First-principles data

r2SCAN with the gap of HSE06, with independent particles gives rhombohedral InScTe3 [R3m, No. 160] a largest principal value of the long-wavelength refractive index n∞ of 3.10 and a WDD single-effective-oscillator energy Eo of 3.4 eV.
r2SCAN with the gap of HSE06, with independent particles gives stannite ZnCu2SiTe4 a largest principal value of the long-wavelength refractive index n∞ of 3.23 and a WDD single-effective-oscillator energy Eo of 3.3 eV.
r2SCAN with the gap of HSE06, with independent particles gives orthorhombic YBaLiTe3 [Cmcm, No. 63] a largest principal value of the long-wavelength refractive index n∞ of 2.64 and a WDD single-effective-oscillator energy Eo of 4.5 eV.
r2SCAN with the gap of HSE06, with independent particles gives monoclinic TaLa2LiO6 [P21/c, No. 14] a largest principal value of the long-wavelength refractive index n∞ of 2.07 and a WDD single-effective-oscillator energy Eo of 9.6 eV.
r2SCAN with the gap of HSE06, with independent particles gives monoclinic TaLa2NaO6 [P21/c, No. 14] a largest principal value of the long-wavelength refractive index n∞ of 2.01 and a WDD single-effective-oscillator energy Eo of 9.8 eV.
r2SCAN with the gap of G0W0@r2SCAN, with independent particles predicts that orthorhombic Ag2SiO3 (silver metasilicate) [P212121, No. 19] (gap: G0W0) has a largest principal value of the long-wavelength refractive index n∞ of 1.99 and a WDD single-effective-oscillator energy Eo of 7.6 eV.
r2SCAN with the gap of HSE06, with independent particles predicts that Sr3CaO4 [Pm-3m] has a largest principal value of the long-wavelength refractive index n∞ of 1.82 and a WDD single-effective-oscillator energy Eo of 9.9 eV.
r2SCAN with the gap of HSE06, with independent particles gives rhombohedral InY3O6 [R-3, No. 148] a largest principal value of the long-wavelength refractive index n∞ of 1.90 and a WDD single-effective-oscillator energy Eo of 10.3 eV.